Task: estimate the r2SCAN+rVV10 result for Cl substituting for F (next to 1 Hf and 1 Li) in Li2CaHfF8 (I-4) (1 in 32) (remark: doubtful: it includes the strain energy of another functional's geometry).
Answer: substitution energy E_sub 3.2 eV

Task: estimate the TPSS result for ordered Cs₀.₅K₀.₅S (P6̄2m, #189).
Answer: average electron effective mass 0.57 m_0

Task: estimate the PBEsol result for Mg₇In₂(101̄1) (P3̄1m, #162) (8.1 Å thick layer).
Answer: γ_surf 0.7 J m⁻²

Task: estimate the PBEsol result for CsNaTe(100) (P4/nmm, #129) (10.5 Å thick layer).
Answer: ionization energy 3.6 eV

Q: What does HSE06 give for RhAuIn₄ (P4/mmm, #123)?
A: The calculated VBM–CBM gap is 0.0 eV.

Q: What does HSE06 give for Pd₃AgZn(001) (C2/m, #12) (7.0 Å thick layer) (remark: doubtful: it includes the strain energy of another functional's geometry)?
A: The γ_surf is 1.2 J m⁻².

Q: What does HSE06 give for a substitutional Pt impurity at the Pd site (next to 4 In, 6 Pd and 4 Zn) in Pd₃ZnIn₂ (P4/mmm, #123) (1-in-12 replacement)?
A: The density of states within about 0.4 eV of the Fermi energy is 0.299 states/eV per atom.

Task: estimate the HISS result for Pd₈Cd₇AuBi₂ (C2, #5).
Answer: density of states within about 0.4 eV of the Fermi energy 0.279 states/eV per atom

Q: What does HSE06 give for the (100) surface of ScTaCo2Bi2 (Pmn21) (6.4 Å film)?
A: The ionization energy is 4.2 eV.

Q: What does PBEsol give for CoPd2 (I4/mmm)?
A: The single-crystal elastic constant C12 is 95.75 GPa, the single-crystal elastic constant C13 is 171.5 GPa, the single-crystal elastic constant C33 is 281.8 GPa, the single-crystal elastic constant C44 is 118.5 GPa, the largest on-site spin moment is 2.045 μ_B and the Voigt-Reuss-Hill Poisson ratio ν_VRH is 0.309.

Task: estimate the PBEsol result for Zr₂CrN₃ (Immm, #71).
Answer: calculated VBM–CBM gap 0.0 eV

Task: estimate the PBEsol result for TiCo₂Al₃(110) (P4/mmm, #123) (4.0 Å thick layer) (remark: doubtful).
Answer: γ_surf 2.2 J m⁻²